{"compound": "AlGa2NAs2", "space_group": "No. 119", "system": "Zn_{Ga}, 1 in every 10 substituted", "method": "DFT-PBEsol", "c-axis length [Å]": 16.05, "average distance from the dopant site to its 2 nearest neighbors [Å]": 2.175, "relative change in mean atomic volume [%]": -0.375}
{"compound": "Sb2Te3", "space_group": "R-3m", "system": "As substituting for Te (6-fold site), 8.33% As", "method": "PBE+D3(BJ)", "remark": "doubtful", "c-axis length [Å]": 29.77}
{"compound": "LiOH", "space_group": "P4/nmm", "system": "Mg substituting for Li, 1 in 16", "method": "rev-vdW-DF2", "remark": "doubtful", "c-axis length [Å]": 4.500, "relative change in mean atomic volume [%]": 9.604}
{"compound": "Zn8S5Se3", "space_group": "No. 156", "system": "Cu_{Zn} (site 8 of 8), 12.5% Cu doping", "method": "DFT (r2SCAN)", "remark": "doubtful", "c-axis length [Å]": 25.42}
{"compound": "SnSSe", "space_group": "No. 1", "method": "DFT-PBEsol", "remark": "doubtful", "c-axis length [Å]": 8.198}
{"compound": "α-cristobalite SiO2", "system": "F_{O}, 12.5% F doping", "method": "DFT (LDA)", "c-axis length [Å]": 7.486, "average distance from the dopant site to its 2 nearest neighbors [Å]": 2.092, "relative change in mean atomic volume [%]": 4.718}
{"compound": "Sn2TiSe6", "space_group": "No. 164", "system": "Bi_{Sn}, 1 in every 8 substituted", "method": "PBE+D3(BJ)", "remark": "doubtful", "c-axis length [Å]": 17.81}
{"compound": "NbTaK2O6", "space_group": "No. 123", "system": "Cl_{O} (next to 2 Ta), 16.7% Cl doping", "method": "DFT-PBEsol", "c-axis length [Å]": 7.942, "average distance from the dopant site to its 2 nearest neighbors [Å]": 2.280, "relative change in mean atomic volume [%]": 13.42}
{"compound": "TaSTe", "space_group": "No. 187", "system": "Nb_{Ta} (next to 6 Te), 25% Nb doping", "method": "rev-vdW-DF2", "remark": "doubtful", "c-axis length [Å]": 13.29}
{"compound": "α-quartz BeF2", "space_group": "No. 152", "method": "DFT (r2SCAN)", "c-axis length [Å]": 5.135, "lab value": "a = 4.739, c = 5.179 Å (trigonal, α-quartz type)"}
{"compound": "Ge3Si2C", "space_group": "No. 156", "system": "Mg_{Si} (next to 4 Ge), 1 in every 8 substituted", "method": "DFT-PBEsol", "c-axis length [Å]": 9.148, "average distance from the dopant site to its 4 nearest neighbors [Å]": 2.526, "relative change in mean atomic volume [%]": -3.728}
{"compound": "GeSi7", "space_group": "R3m", "system": "Sb substituting for Ge, 1 in 4", "method": "DFT-PBEsol", "remark": "doubtful", "c-axis length [Å]": 37.88}
{"compound": "wurtzite LiBr", "system": "Ag_{Li}, 1 in every 18 substituted", "method": "DFT (r2SCAN)", "c-axis length [Å]": 6.709, "average distance from the dopant site to its 4 nearest neighbors [Å]": 2.693, "relative change in mean atomic volume [%]": 1.203}
{"compound": "scheelite-type WPbO4", "system": "P_{O}, 1 in every 16 substituted", "method": "DFT-PBEsol", "c-axis length [Å]": 12.21, "average distance from the impurity site to its closest neighbour [Å]": 2.288, "relative change in mean atomic volume [%]": 4.565}
{"compound": "Rb2SnF6", "space_group": "P-3m1", "method": "DFT (r2SCAN)", "remark": "doubtful", "c-axis length [Å]": 4.766}
{"compound": "AlInSe2", "space_group": "No. 8", "method": "PBE+D3(BJ)", "remark": "doubtful", "c-axis length [Å]": 13.64}